## EuRu2As2 in I4/mmm
r²SCAN results
shear elastic modulus: 50 GPa

## Rh6GdSb4 in P-6m2, no. 187
r²SCAN results
shear elastic modulus: 49 GPa
E-modulus: 134 GPa

## Au6CuPd2Sc in Cmmm, no. 65
r²SCAN results
shear elastic modulus: 34 GPa
E-modulus: 94 GPa

## AlYCO in P63mc, no. 186
r²SCAN results
shear elastic modulus: 108 GPa
E-modulus: 265 GPa